First-principles data

compound	space group	method	remark	result
Si7Sn	Pmm2	AK13	-	calculated band gap 1.16 eV
MoVN2	P-6	PET-MAD-S 1.6 (machine-learned potential)	without LO-TO splitting	highest zone-center phonon 594 cm-1